First-principles data

the gas-phase dissociative electron attachment e⁻ + BMe(OtBu) → B(OtBu) + CH3⁻ was studied in PBE0-D3(BJ)//ωB97X-D3(BJ) (remark: not checked against measurements), where its thermochemical threshold at 0 K equals 2.63 eV.